Calculations on the reaction O-Mn(C5H5)* + H2 → O-MnH* + CpH (co-reactant's ligand exchange; following O-H* + MnCp2 → O-Mn(C5H5)* + CpH; the grafted Mn is bonded to one O and one OH of the surface) on α-cristobalite SiO2(101) with 4.9 single silanols per nm² (1.63 nm² cell) with r²SCAN+rVV10 (remark: the reference surface isn't in its lowest form; the reference surface relaxed to a lower form) yield a difference in zero-point energy between the transition state and the adsorbed state of -0.01 eV, a difference in zero-point energy between the transition state and the separated reactants of 0.06 eV and a zero-point correction to E_ads before reaction of 0.07 eV. With r²SCAN+rVV10, we obtain for the reaction Si2Cl6(g) → Si2Cl5* + Cl* (dissociative adsorption; the two halves go to facing atoms of two dimer rows) at whichever two nearby dimer atoms give the lowest path (bare Ge and bare Ge) on clean Ge(001)-(2×1) (periodic surface cell, 2.56 nm²) a zero-point correction to the activation barrier, from the start of the path of -0.01 eV, a difference in zero-point energy between the transition state and the separated reactants of 0.00 eV, a zero-point correction to E_ads before reaction of 0.00 eV and a zero-point energy correction to the reaction energy from the separated reactants to the product of 0.02 eV.